When an O atom (bonded to 1 In, 1 Ga and 1 Zn; 2.70 Å from the defect) (the lower in shift of 2 such) at an O vacancy holding one H (charge -1; as H on metal; the missing O was bonded to 1 In and 2 Ga; nearest metals Ga at 1.6 Å, Ga at 1.8 Å, In at 2.3 Å, Zn at 3.2 Å and Zn at 3.2 Å) in amorphous InGaZnO4 with a low mass density of 4.75 g cm⁻³ is calculated with r²SCAN (remark: not checked against measurements; a learned potential made the glass; metals trap two of the electrons, and in HSE06 such forms are almost never as stable as charge +1; without the cell's charged background, about 0.2 eV higher per unit of positive charge; with the core hole its sign may differ), the initial-state O 1s binding-energy shift (relative to its element's mean in the defect-free film) is -0.20 eV and the initial-state O 1s binding-energy shift (relative to the same atom without the defect) is 0.09 eV. When an In atom (neighbours O at 2.11, 2.16, 2.18, 2.30, 2.45 and 2.47 Å; nearest metal Zn at 2.95 Å) in amorphous In-Zn oxide (In:Zn = 1:1) (defect-free, quenched sample 3) is calculated with HSE06 ΔSCF on r²SCAN geometries (remark: not checked against measurements; a learned potential made the glass), the core-level In 3d binding-energy shift (relative to its element's mean in the defect-free film) is 0.63 eV.